Computed values

At the DFT (r2SCAN) level, ScMg3Pt3 in Cmmm shows a V_zz at the Sc nucleus of -4.46 ×10²¹ V/m², an EFG asymmetry (Sc) of 0.63, a modulus of the scandium nuclear quadrupole coupling e²Qq/h of 23.7 MHz and a highest NQR transition frequency for Sc of 4.87 MHz.